Computed values

With LDA (VWN), we obtain for ordered Hf0.5Zr1.5Pd (P4mm, No. 99) a density of states within about 0.2 eV of the Fermi level of 0.707 states/eV per atom.